Within GGA-PBEsol, strontium magnesium copper arsenide (Sr3Mg2Cu2As4) in P-3m1 is found to have a Debye temperature from elastic wave velocities of 339.3 K.